formula  symmetry  case  theory  remark  result
Na2CdTiO4(100) slab  I-4, tetragonal  12.7 Å thick film  r²SCAN+D3(BJ)-ATM  -  IP 6.09 eV
ordered Mg0.5Cd0.5S  Cm, monoclinic  -  hybrid DFT (HSE06)  -  average volume per atom 24.0 Å³ per atom
AlZn2SbO6  R3  -  hybrid DFT (HSE06)  -  heat of formation -1.91 eV/atom
hexagonal CdS  -  substitutional Zr on the Cd site, substitution level 1/18  r²SCAN+D3(BJ)  doubtful: the moment doesn't fit the electron count, so bands are partly filled on this k-mesh  cell spin magnetic moment 1.75 μB; largest single-site spin moment (m_max) 0.896 μB
MgY2SiO6  R-3  neutral Mg-on-Y antisite, 40-atom cell, from the pure elements  AM05  doubtful: it includes the strain energy of another functional's geometry  defect formation energy 4.94 eV
La4RuAu(100) slab  C2/c, monoclinic  8.3 Å thick film  DFT (PBEsol)  -  surface energy 0.92 J/m^2
Pd4AgSn  -  slab model of the (100) surface, thickness t ≈ 8 Å (ordered-cell indices), Ni substitution at the outermost Pd sites  hybrid DFT (HSE06)  -  magnetic moment 0.34 μB per atom
BaPtNiAl5  Imm2, orthorhombic  -  DFT (PBEsol)  -  average volume per atom 18.7 Å³ per atom
ThOsSi3  I4mm, tetragonal  neutral Os vacancy, 25-atom supercell, elemental reference states  DFT (r2SCAN)  -  defect formation energy 3.12 eV
ZrAgAl  I4mm  (110) surface, 10.7 Å film  DFT (PBEsol)  -  surface energy 1.60 J/m^2
MoCo6Al  P-6m2  neutral Co vacancy (site 2 of 2), 24-atom cell  DFT (PBEsol)  -  electronic DOS in a window of about ±0.4 eV centered on the Fermi energy 1.284 states/eV per atom; spin polarization near EF -32.99 %; cell spin magnetic moment 13.01 μB; largest single-site spin moment (m_max) 0.979 μB
ordered Hf0.5Zr0.5S2  Cm, monoclinic  -  r²SCAN+D3(BJ)  -  average volume per atom 22.7 Å³ per atom